{"formula": "wurtzite GaN", "sg": "P63mc", "case": "Ir on Ga's site, charge 0, spin 1, about Cs symmetry, nucleus: Ga with 4 N at 1.91 to 1.95 Å, 3.25 Å from the atom with the most spin, mean of 2 alike", "xc": "HSE06", "remark": "the isotropic part lacks core polarization", "isotropic ⁶⁹Ga hyperfine coupling a [MHz]": 16.2, "axial ⁶⁹Ga hyperfine coupling b (A∥ = a + 2b) [MHz]": 1.49}